Computed values

At the r²SCAN+rVV10 level, a capacitor at V = 0 (film: wurtzite Al$_{0.67}$Sc$_{0.33}$N (0001), both electrodes: TiN (111) with Ti termination) (8 cation planes thick, ordered alloy with zigzag chains of the rarer cation, rock-salt TiN strained to fit the film, abrupt single-domain model, with 1/3 H added for each outermost cation at its top interface, polarized toward the top interface, at the interface that the polarization points toward) (remark: not checked against measurements; the electrode is strained by up to 5.6%) shows an areal density of contacts from the film's H to the electrode's Ti of 10.9 per nm², a shortest length of contacts from the film's H to the electrode's Ti of 1.88 Å, a mean length of contacts from the film's H to the electrode's Ti of 1.93 Å, an areal density of contacts from the film's Sc to the electrode's Ti of 25.3 per nm², a shortest length of contacts from the film's Sc to the electrode's Ti of 2.84 Å and a mean length of contacts from the film's Sc to the electrode's Ti of 3.74 Å.